Ta₂W₂Co (I4/mmm), at the lattice parameters of Ta₂W₂Ru by r²SCAN → mean density of states in a window of roughly ±0.2 eV centred on E_F 0.472 states/eV per atom, DOS spin polarization near E_F 46.10 %, isotropic shear modulus μ (Hill approximation) 99.41 GPa, Young's modulus (Voigt–Reuss–Hill average) 259.9 GPa, second-order elastic constant C11 365.5 GPa, second-order elastic constant C12 173.4 GPa